InGaZnO4 (amorphous, quench rate = 3 K/ps), Ga atom (bonded to 4 O; 2.77 Å from the defect) at an O vacancy holding one H (charge +1; as H on metal; the missing O was bonded to 1 In, 1 Ga and 1 Zn; nearest metals In at 1.7 Å, Ga at 2.1 Å, Zn at 2.2 Å, Zn at 2.8 Å and Ga at 3.0 Å) by LAK on r2SCAN geometries (remark: such values missed their lab check; a learned potential made the glass) → quadrupole interaction constant C_Q of the ⁷¹Ga nucleus 29.9 MHz
reaction MoHCp(CO)3(g) + 5 O2(g) → Mo(s) + 5 CO2(g) + 3 CO(g) + 3 H2(g) by optB88-vdW//rev-vdW-DF2 (remark: this method missed its lab check, putting depositions too far uphill) → electronic energy change of the reaction, ΔE -17.65 eV, reaction free energy at 200 °C with each gas at 1 bar -21.10 eV, reaction free energy at 300 °C with each gas at 1 bar -21.73 eV, reaction free energy at 400 °C with each gas at 1 bar -22.36 eV
clean Ru(0001), surface Ru atom (bonded to H and 9 Ru, and to Si of the adsorbate; 0.1 Å above the adsorbate-free surface's top heavy atom) beside reacted SiHMe3 (split into C3H9Si (on Ru) and H (on Ru)), coverage = 0.99/nm2 by RPBE ΔSCF on r2SCAN+rVV10 geometries (remark: its lab check passed, but had no case like this; other products may be lower) → Ru 3d5/2 binding energy (referenced to the Fermi level, calibrated to one measured line) 279.62 eV, Ru 3d5/2 CLS relative to the substrate component -0.38 eV
TiN(111), with a full layer of NH in the places of the next N, band of the antisymmetric Ti-N stretch of NH bonded to three Ti (mixed with the skeletal bend at NH bonded to three Ti; 6 modes per cell), 0.9 nm² surface cell by PBEsol (remark: such values missed their lab check in r2SCAN+rVV10; an idealized termination; less sure, as it couples to atoms that were held) → intensity-weighted average harmonic wavenumber 392 cm-1